Calculated properties

| crystal | space group | system | method | remark | result |
|---|---|---|---|---|---|
| clean (10-10) surface of GaN | - | recoil ejection of N from the surface, kick along the outward normal to the N atom, which has 3 N-Ga bonds to the surface and is outermost, 0.99 nm² cell at 0 K, one trajectory after a recoil of 8.135 eV | r2SCAN molecular dynamics | - | outward z-displacement of N at time 5.2 fs 0.54 Å; outward z-displacement of N at time 11.2 fs 1.07 Å; outward z-displacement of N at time 17.76 fs 1.50 Å; outward z-displacement of N at time 27.1 fs 2.02 Å; outward z-displacement of N at time 37.62 fs 2.51 Å; outward z-displacement of N at time 51.27 fs 3.03 Å |
| an O vacancy with added H near the interface of amorphous ZrO2 on amorphous Al2O3 | - | 0.9 Å into the amorphous Al2O3 from interface 1 | HISS | one site in one model; includes a wider rearrangement of the stack; a lower structure may be missing; the passivant doesn't stay bonded at the defect; a nearby site is lower; a lower state of another sort isn't counted; its depth differs with its charge; not checked against measurements | E$_{reaction}$ (passivation, H$_2$ reservoir) at E$_F$ = E$_{midgap}$ of amorphous ZrO$_2$, negative for exothermic -0.32 eV |
| WSi2 | I4/mmm | Ga migration by the vacancy mechanism, on Si's site, paired with a vacancy of Si | DFT (r2SCAN) | not checked against measurements; may not be converged with the cell's size | impurity–vacancy binding energy (positive if attractive) -0.19 eV |
| Si-site Mn at the commensurate tetragonal WSi$_2$(110)/TiN(111) heterointerface, Ti-terminated on the TiN side | - | one solute atom per 0.71 nm², matched at 4:9 surface cells, rotated by 0.2°, TiN strained by 1.2% and 0.4% | RPBE | the same calculation in r2SCAN missed its lab check; an idealized interface, with no sites tried inside the TiN; the conductor would break within itself first | Rice-Wang change in cleavage work per impurity atom (negative when embrittling), impurity left on the TiN side of the cleaved interface 1.02 eV |
| solid Gd(hmds)(C5Me5)2 | - | molecular crystal, space group P-3, 6 formula units per primitive cell, hypothetical packing copied from the La analogue | rev-vdW-DF2 | this method missed its lab check on differences between like compounds; this functional's sublimation energies depend on the pseudopotentials | sublimation energy at 0 K without ZPE 148.1 kJ mol⁻¹; enthalpy of sublimation at 298 K, estimated as the static sublimation energy minus 2RT 143.2 kJ mol⁻¹; energy required to separate the crystal into isolated molecules frozen at their crystal geometry 157.2 kJ mol⁻¹; energy change upon gas-phase geometry optimization of a molecule extracted from the crystal -9.0 kJ mol⁻¹ |
| monoclinic gallium oxide | - | (V$_{O}$–Zn$_{Ga}$) defect complex, charge +1, on the O site with 3 Ga at 1.84 to 1.94 Å and the Ga site with 4 O at 1.84 to 1.87 Å, atom: Zn with 3 O at 1.84 to 1.86 Å, part of the defect | PBEsol ΔSCF on r2SCAN geometries | such values missed their lab check, which had only other elements | Zn 2p XPS chemical shift vs. Zn on the Ga site (q = -1) 1.66 eV |
| amorphous In-Zn mixed oxide with a molar In-to-Zn ratio of 1:1 | - | Zn atom (bonded to 5 O; to 4 O without the defect; 3.34 Å from the defect) at an O vacancy (charge +2; the missing O was bonded to 2 In and 2 Zn; nearest metals In at 2.1 Å, In at 2.2 Å, Zn at 2.4 Å, Zn at 2.7 Å and Zn at 3.3 Å) | DFT (r2SCAN) | such values missed their lab check; a learned potential made the glass | zinc-67 quadrupolar coupling C_Q 16.1 MHz; asymmetry parameter η of the electric field gradient tensor 0.74 |
| 2H-CdS (P6₃mc) doped with Br at 6.25% of the S sites (1.2×10²¹ Br per cm³) | - | periodic array of neutral dopants, at the undoped r2SCAN+rVV10 lattice, no spin-orbit coupling | HSE06 on r2SCAN geometries | not checked against measurements | Fermi level relative to the conduction band minimum in the rigid-band model of the undoped host with the same number of electrons 1.377 eV; g(E$_F$) of the undoped host in the rigid-band model at equal electron concentration 2.2e+21 per eV per cm³ |
| α-cristobalite SiO2(101) with 4.9 single silanols per nm² | - | band of the rock of CH3 bonded to C (mixed with the rock of CH2 bonded to C and N; the highest in wavenumber of 3 such; one mode per cell) at the reacting site after the step O-H* + SiMe3(NEt2) → O-SiMe2(NEt2)* + CH4, 1.6 nm² cell | r2SCAN+rVV10 | such values missed their lab check in r2SCAN+rVV10; the product may have lower forms | wave number (harmonic) 1208 cm-1 |
| 2H-aluminum nitride | - | (V$_{N}$–Zn$_{Al}$) defect complex, net spin 1 μB at charge -1 and 0 μB at charge -2 | DD-r2SCAN | a lower electronic state was found; such values missed their lab check | reorganization energy in charge state -1, from the optimized geometry of charge state -2 0.84 eV; Huang–Rhys factor on the q = -1 potential energy surface, starting from the q = -2 structure 17; effective vibrational quantum ħΩ at charge -1 along the generalized coordinate Q between charge states -1 and -2 42 meV; reorganization energy in charge state -2, from the optimized geometry of charge state -1 0.80 eV; Huang–Rhys factor on the q = -2 potential energy surface, starting from the q = -1 structure 16; effective vibrational quantum ħΩ at charge -2 along the generalized coordinate Q between charge states -1 and -2 43 meV |
| Si vacancy near the SiO$_2$/Si(111) interface | - | 8.0 Å into the Si from interface 1, at a site bonded to 4 Si, Fermi level at the VBM of Si, against Si | DFT (r2SCAN) | one site in one model; not checked against measurements | E$_{form}$(q = +2) 4.31 eV; E$_{form}$(q = +1) 4.01 eV; E$_{form}$(q = 0) 3.88 eV; E$_{form}$(q = -2) 5.11 eV |
| HCN* dissociating to CN* + H* on Al/Cu-terminated θ-CuAl$_2$(101) | - | - | RPBE//rev-vdW-DF2 | a much lower path may exist | reaction barrier measured from the adsorbed reactant 1.10 eV; TS energy vs. gas-phase reactant 0.47 eV |